Computed values

With PBEsol, we obtain for a defect pair of interstitial nitrogen and a calcium monovacancy in CaSi2 [R-3m] (in a hole beside the vacant site) (remark: not checked against measurements; probably only metastable against splitting into two defects) an E_f − E_f,min for N sites, Ca-rich limit bounded by zero native defect formation energy of 3.41 eV, an E_f − E_f,min for N sites, Si-rich limit bounded by zero native defect formation energy of 0.61 eV and a relative formation energy of N (most stable site = 0) at chemical potentials midway between the two limits of 2.01 eV. With transition-state theory with Eckart tunneling on PW6B95-D3(BJ)//ωB97X-D3(BJ), we obtain for the gas-phase ligand exchange Ir(EtCp)(cod) + AlH3 → IrH(cod) + AlH2(EtCp) (cod: 1,5-cyclooctadiene) (remark: not checked against measurements; in ωB97M-V at 300 °C it's limited by the products' separation, so only an upper bound; one step's saddle wasn't found in DFT) a log10 of the bimolecular rate constant in cm³/(molecule·s) at 100 °C (high-pressure limit) of -25.8, a log10 of the bimolecular rate constant in cm³/(molecule·s) at 200 °C (high-pressure limit) of -21.7, a log10 of the bimolecular rate constant in cm³/(molecule·s) at 300 °C (high-pressure limit) of -18.9 and a log10 of the bimolecular rate constant in cm³/(molecule·s) at 400 °C (high-pressure limit) of -17.1. With r2SCAN, we obtain for an O atom (bonded to 3 Ga; 3.48 Å from the defect) at an O vacancy (charge +2; the missing O was bonded to 3 Ga; nearest metals Ga at 2.0 Å, Ga at 2.1 Å, Ga at 2.7 Å, Ga at 2.9 Å and Ga at 3.3 Å) in amorphous Ga-Zn-O with Ga:Zn = 5:1 (remark: such values missed their lab check; a learned potential made the glass; includes a lasting rearrangement of the glass) a NQCC C_Q for ¹⁷O of 3.82 MHz and an electric field gradient asymmetry parameter of 0.62. Calculations on PH3 on the GaN(10-10) surface, terminated by F on the outermost Ga and H on the outermost N, one per atom (intact molecule, surface coverage 1.01 nm^-2) with r2SCAN+rVV10 yield a shortest nonbonded P···H distance between adsorbate P and surface H of 2.72 Å and a maximum change in P–H bond length upon adsorption of -0.007 Å. Calculations on an O atom (bonded to 4 Zn; 2.96 Å from the defect) at interstitial H (charge +1; as a hydroxyl; nearest metals Zn at 2.3 Å, Ga at 2.4 Å, Zn at 2.5 Å, Ga at 2.6 Å and Zn at 3.1 Å) in a-InGaZnO (In:Ga:Zn = 1:1:4) with r2SCAN (remark: such values missed their lab check; a learned potential made the glass; includes a lasting rearrangement of the glass) yield a NQCC C_Q for ¹⁷O of 2.23 MHz and an electric field gradient asymmetry parameter of 0.73. Calculations on a surface Si atom (bonded to 2 Si and 4 Ti, and to Se of the adsorbate; level with the adsorbate-free surface's top heavy atom) beside reacted H2Se (split into HSe (on Si and Ti) and H (on Si and Ti)) on TiSi2(001) (Strukturbericht C54, clean surface) (0.64 nm⁻² coverage) with r2SCAN ΔSCF on r2SCAN+rVV10 geometries (remark: its lab check passed, but had no case like this; the thin slab distorts; the surface is metastable, as it has a lower form; other products may be lower) yield a Si 2p3/2 BE (vs. E_F, one-point calibration to experiment) of 99.57 eV, a silicon 2p3/2 core-electron binding energy shift (ΔCEBE) from the same level in the substrate of 0.59 eV, an initial-state contribution to the Si 2p3/2 core-level shift relative to the substrate peak of 0.70 eV and a Si 2p3/2 XPS shift due to final-state effects, measured from the substrate's own peak of -0.11 eV. With ωB97M-V/SMD//B3LYP-D4 with no outer waters, we obtain for [Pb(C2H4NO2)2]⁰(aq) (distorted seesaw, singlet, ligand bound by 2 amine N and 2 carboxyl O; ligand, in any protonation state: glycinate) a Pb partial atomic charge (IAO) of 1.21 e, a mean intrinsic atomic orbital charge per glycinate ligand of -0.61 e and a most positive H atomic charge (IAO) of 0.333 e. With a mean-field microkinetic model on r2SCAN+rVV10//rev-vdW-DF2 (worse than guessing on published processes), we obtain for the Ti5Si3 film grown by thermal ALD from successive TiCl4, Si2Cl6 and H2 exposures, in that order, on Si/Ti-terminated Ti5Si3(0001) (doses: 10 Pa for 2 s then 100 Pa for 10 s then 100 Pa for 10 s, with 5 s purges) (remark: this model missed its lab check; some by-products' volatility is assumed; etching; that may be false, as this functional puts deposition too far uphill) a net growth per cycle of silicon at a deposition temperature of 300 °C of -0.11 atoms/nm², a net growth per cycle of titanium at a deposition temperature of 300 °C of -0.19 atoms/nm², a net growth per cycle of silicon at a deposition temperature of 400 °C of -0.83 atoms/nm² and a net growth per cycle of titanium at a deposition temperature of 400 °C of -1.4 atoms/nm².